Computed values

According to DFT-r2SCAN, a film, in (100) orientation, of La₃Pd (about 7 Å thick, with Y for the outermost La) has a workfunction of 3.0 eV.